spinel In2ZnO4 (Fd-3m, No. 227), start: HSE06 by G₀W₀@HSE06 (with r2SCAN's spin-orbit coupling added) -> lowest direct QP gap from one-shot GW on HSE06 with spin-orbit interaction included 3.73 eV, G0W0+SOC offset of the lowest direct gap above the band gap (HSE06 starting point) 0.03 eV
orthorhombic CdBaO2 (Pnma, No. 62), start: HSE06 by G₀W₀@HSE06 (with r2SCAN's spin-orbit coupling added) -> lowest direct QP gap from one-shot GW on HSE06 with spin-orbit interaction included 2.97 eV, G0W0+SOC offset of the lowest direct gap above the band gap (HSE06 starting point) 0.12 eV
rhombohedral SnIn6Br8 (R-3, No. 148), start: HSE06 by G₀W₀@HSE06 (with r2SCAN's spin-orbit coupling added) -> lowest direct QP gap from one-shot GW on HSE06 with spin-orbit interaction included 3.63 eV, G0W0+SOC offset of the lowest direct gap above the band gap (HSE06 starting point) 0.03 eV
orthorhombic Sn3Ba4O10 (Cmce, No. 64), start: HSE06 by G₀W₀@HSE06 (with r2SCAN's spin-orbit coupling added) -> lowest direct QP gap from one-shot GW on HSE06 with spin-orbit interaction included 5.69 eV, G0W0+SOC offset of the lowest direct gap above the band gap (HSE06 starting point) 0.06 eV
orthorhombic Ag3PTe4 (Pmn21, No. 31), start: HSE06 by G₀W₀@HSE06 (with r2SCAN's spin-orbit coupling added) -> lowest direct QP gap from one-shot GW on HSE06 with spin-orbit interaction included 0.72 eV, G0W0+SOC offset of the lowest direct gap above the band gap (HSE06 starting point) 0.00 eV